DFT results

C8H18MnN16O6 (P-1)
functional: r²SCAN+rVV10
gap slope with pressure: -186 meV/GPa
computed gap slope with log volume: 3.57 eV
computed least direct gap slope with log volume: 3.37 eV
log moment slope with log volume: -0.01
hydrostatic bulk modulus: 19.2 GPa

CsMnI2Cl (P4/mmm)
functional: r²SCAN+U+rVV10 shifted to the HSE06 gap
refractive index at 589 nm (across c): 2.10
refractive index at 589 nm (along c): 1.97

HfZr4C4 (I4/m)
functional: DFT (r2SCAN)
interband ε2 (3 eV): 10
interband ε2 (5 eV): 8.4

Hf3Zr2Bi2 (C2/m)
functional: DFT (r2SCAN)
shear modulus: 46.7 GPa
Young's modulus: 122 GPa
Poisson ratio: 0.30
density: 11.4 g/cm³
hydrostatic bulk modulus: 102 GPa
universal anisotropy index: 1.1